Compound	Space group	Case	experimental value	Theory	Remark	Result
Ca4NiO5 (calcium nickel oxide)	Pmn21	-	-	r2SCAN+U	-	largest local moment 1.65 Bohr magnetons; net magnetization 0.00 T; E(lowest non-FM order) − E(FM) -9 meV per magnetic atom
F2NTa	Imma	-	-	r2SCAN+rVV10	-	ΔEf -2.54 eV per atom
La2AlSe5	C2/m	-	-	r2SCAN+rVV10	-	volume 27.1 Å³/atom
WB4 (tungsten boride)	Immm	(110) slab	-	r2SCAN	-	WF 5.17 eV
MgTe (magnesium telluride)	P4/nmm	-	MgTe (zincblende, F-43m): band gap = 3.4 eV (direct, low temperature)	HSE06	-	theoretical electronic band gap 2.58 eV
Co2NiCu3As3 (cobalt nickel copper arsenide)	P21/m	-	-	r2SCAN+rVV10	-	volume 12.8 Å³/atom
HfWO5	Cc	-	-	r2SCAN+rVV10	-	theoretical electronic band gap 2.37 eV
Sc2Ge (scandium germanide)	Pnma	-	-	r2SCAN	-	volume 20.9 Å³/atom
CaLaCo2N2 (calcium lanthanum cobalt nitride)	P-4m2	-	-	r2SCAN	-	density ρ 5.75 g/cm³; cohesive energy of the solid 4.94 eV per atom; density of states at the Fermi level 0.507 per eV per atom
Al3K3Mn5O18Sb	P1	-	-	r2SCAN+rVV10	the magnetic order is undecided	largest local moment 3.19 Bohr magnetons; net magnetization 0.23 T; E(lowest non-FM order) − E(FM) -22 meV per magnetic atom
In2AlN2 (indium aluminum nitride)	P21/c	-	-	r2SCAN	-	density ρ 5.82 g/cm³; E_compound − E_competing phases 56 meV/atom; cohesive energy of the solid 4.23 eV per atom; density of states at the Fermi level 0.09 per eV per atom
SbSiTe4	P63/mmc	-	-	r2SCAN+rVV10	-	net spin moment 0.00 Bohr magnetons per atom
CuGe2In2N5	Pbcn	-	-	r2SCAN	-	theoretical electronic band gap 0.59 eV
MnAl3N4	Pm	-	-	r2SCAN	-	density ρ 3.71 g/cm³; E_compound − E_competing phases 115 meV/atom; cohesive energy of the solid 5.40 eV per atom; density of states at the Fermi level 0.14 per eV per atom
Bi2Sb2PoSe2	R-3m	-	-	r2SCAN+D4	-	modulus of rigidity (G) 20 GPa; tensile modulus 51 GPa
PtWCl6 (platinum tungsten chloride)	P-1	-	-	HSE06+D3	-	volume 22.4 Å³/atom